{"formula": "(110) surface of silicon covered by hydrogen atoms", "case": "band of the Si-H stretch of SiH bonded to Ge and two Si (2 modes per cell) at the reacting site before the step H* + H* → H2(g) (at two bonded surface atoms (Si-H and Ge-H)), slab model with a cell area of 1.3 nm²", "xc": "PBEsol", "remark": "not checked against measurements", "IR intensity per cell with the field normal to the surface [km/mol]": 17}